Co₂InSb (C2/m, monoclinic) / vdW-DF-C09 / N(E) within ~0.2 eV of E_F: 0.769 states/eV per atom
SiGe (Cm, monoclinic), uniaxial strain ε = +1.5% along [100] / PBEsol / d_max from Ge to its first coordination shell: 2.485 Å / average strain perpendicular to the loading direction: -0.300 %